Co$_{3}$Ir$_{2}$ (space group #71), -2.25% biaxial strain in (001), no Poisson relaxation; CHGNet 0.3.0 (machine-learned potential); total energy per atom referenced to zero strain 22.96 meV per atom; mean in-plane stress σ$_{∥}$ (positive = tensile) -14.08 GPa
trigonal Bi$_{2}$Mg$_{3}$; r²SCAN; lowest Γ-point phonon frequency excluding acoustic modes (imaginary reported as negative) 55.85 cm⁻¹
WReSnNbS$_{8}$ (space group #25); PET-OMat-S (machine-learned potential) (remark: doubtful: it includes the strain energy of another functional's geometry); ΔE$_{f}$ -0.45 eV/atom
NaNiAlF6 (space group P321); r²SCAN; max. atomic spin moment m$_{s}$ 1.790 Bohr magnetons
BiKO$_{2}$ (space group #166); MACE-MPA-0 (machine-learned potential); lowest Γ-point phonon frequency excluding acoustic modes (imaginary reported as negative) -74.95 cm⁻¹
In$_{3}$AlAs$_{4}$ (space group #215); GGA-PBEsol; cell length a 5.973 Å; density 5.231 g/cm³; average distance from each atom to its closest neighbor 2.535 Å
V2STe2 (space group P-6m2), spins alternating (0001) planes; HSE06; max. atomic spin moment m$_{s}$ 1.333 Bohr magnetons
Al$_{2}$AsBi (space group #160); MACE-MPA-0 (machine-learned potential); cell volume per atom 27.8 Å³/atom
NaCl-type HfC, ε = +1.5% along [001], all other strain components zero; SevenNet-l3i5 (machine-learned potential); lowest Γ-point phonon frequency excluding acoustic modes (imaginary reported as negative) 265.0 cm⁻¹
CoCl$_{2}$, sheet; GGA-PBE; cell length a 3.551 Å; average distance from each atom to its closest neighbor 2.441 Å; vertical height h between the lowest and highest atoms 2.649 Å; shortest Cl nearest-neighbour distance 2.441 Å; longest center-to-vertex distance in the Cl coordination polyhedron 2.441 Å
Ni$_{12}$PdFeMn$_{2}$ (space group #47); PW91; calculated energy gap 0.00 eV
Ga3N2As (space group P3m1); r²SCAN; density 5.850 g/cm³; average distance from each atom to its closest neighbor 2.030 Å; cell length a 3.439 Å; length of lattice vector c 8.652 Å; average distance from the N site to its 4 nearest neighbors 2.036 Å